LDA run on RbKO₂ (C2/c), uniaxially strained by +2.25% along [001] (remark: without LO-TO splitting) finished: highest Γ-point phonon frequency = 864 cm-1
PET-MAD-S 1.6+D3(BJ) (machine-learned potential) run on GeAsSe (Pnna), +1.5% biaxial strain in the (001) plane (remark: without LO-TO splitting) finished: highest Γ-point phonon frequency = 307 cm-1